DFT results

[PET-OMat-S+D3(BJ) (machine-learned potential)] ZrSn2S5Se in P3m1 (remark: without LO-TO splitting): highest Γ-point phonon frequency = 350 cm⁻¹
[DFT-PBEsol] Ni5Co in P4/mmm, tetragonal, uniaxial strain ∥ [110]: -0.8% (remark: without LO-TO splitting): highest Γ-point phonon frequency = 300 cm⁻¹
[DFT (r2SCAN)] PdPtAgGa in I4/mmm, -2% biaxial strain in the (001) plane (remark: without LO-TO splitting): highest Γ-point phonon frequency = 230 cm⁻¹
[r2SCAN+D3(BJ)] InHSe in P-1, triclinic (remark: without LO-TO splitting): highest Γ-point phonon frequency = 4354 cm⁻¹
[rVV10] MnIrTe4 in P2/m, monoclinic (remark: without LO-TO splitting): highest Γ-point phonon frequency = 211 cm⁻¹
[DFT-PBEsol] InGa2AsSb2 in P3m1, -4.5% biaxial strain in the (10-10) plane, other dimensions held (remark: without LO-TO splitting): highest Γ-point phonon frequency = 243 cm⁻¹
[DFT (r2SCAN)] SnIn2BeAs2P2 in C2, monoclinic (remark: without LO-TO splitting): highest Γ-point phonon frequency = 519 cm⁻¹
[DFT-PBEsol] HfSi3C4 in P-4m2, tetragonal, in the unit cell of TiSi3C4 (remark: without LO-TO splitting): highest Γ-point phonon frequency = 892 cm⁻¹
[DFT-PBEsol] TiCrSiC3 in P3m1, trigonal (remark: without LO-TO splitting): highest Γ-point phonon frequency = 763 cm⁻¹
[DFT (r2SCAN)] caesium hexafluorohafnate in P-3m1, trigonal (remark: without LO-TO splitting): highest Γ-point phonon frequency = 590 cm⁻¹
[DFT-PBEsol] Bi2Sr2O7 in Imma, orthorhombic, ε_biax = +0.5% in the (010) plane (remark: without LO-TO splitting): highest Γ-point phonon frequency = 650 cm⁻¹
[r2SCAN+D3(BJ)] PtNb2S4Se2 in P3m1, trigonal (remark: without LO-TO splitting): highest Γ-point phonon frequency = 387 cm⁻¹
[hybrid DFT (HSE06)] cobalt disilicide in I4/mcm, tetragonal, at a pressure of 6 GPa (remark: without LO-TO splitting): highest Γ-point phonon frequency = 468 cm⁻¹
[r2SCAN+D3(BJ)] SnMgBr6 in R-3, rhombohedral (remark: without LO-TO splitting): highest Γ-point phonon frequency = 227 cm⁻¹
[DFT (r2SCAN)] L10 iron platinum in P4/mmm, tetragonal, uniaxial ε_[100] = +3%, ε⊥ = 0 (remark: without LO-TO splitting): highest Γ-point phonon frequency = 223 cm⁻¹
[DFT (r2SCAN)] MgHf5 in P4/mmm, tetragonal (remark: without LO-TO splitting): highest Γ-point phonon frequency = 227 cm⁻¹
[hybrid DFT (HSE06)] In2Al2N2PAs in Pmm2, orthorhombic, ε_biax = +1% in the (100) plane (remark: without LO-TO splitting): highest Γ-point phonon frequency = 548 cm⁻¹
[DFT (r2SCAN)] Rb2WOCl5 in I4mm, -0.75% uniaxial strain along [001] (remark: without LO-TO splitting): highest Γ-point phonon frequency = 970 cm⁻¹
[hybrid DFT (HSE06)] ZnNi4La in Cmmm, orthorhombic, in the unit cell of LaPd4Zn (remark: without LO-TO splitting): highest Γ-point phonon frequency = 177 cm⁻¹
[DFT (r2SCAN)] GeSn5C2 in P3m1, trigonal (remark: without LO-TO splitting): highest Γ-point phonon frequency = 637 cm⁻¹
[PET-OMat-S (machine-learned potential)] MoTi3C3N in R3m, rhombohedral (remark: without LO-TO splitting): highest Γ-point phonon frequency = 686 cm⁻¹
[CHGNet 0.3.0 (machine-learned potential)] GaCoF6 in R-3, rhombohedral (remark: without LO-TO splitting): highest Γ-point phonon frequency = 516 cm⁻¹
[DFT-PBEsol] rutile SnO2 in P42/mnm, +1% biaxial strain in the (100) plane (remark: without LO-TO splitting): highest Γ-point phonon frequency = 725 cm⁻¹ [expt.: unstrained SnO2 (rutile, P42/mnm): highest zone-centre phonon = 782 cm⁻¹ (single crystal, B2g)]
[DFT-PBEsol] Pb2GeSiO8 in C2/m, monoclinic, in the unit cell of Sn2GeSiO8 (remark: doubtful: a control may not isolate what it is meant to, or may not be quite as described; without LO-TO splitting): highest Γ-point phonon frequency = 812 cm⁻¹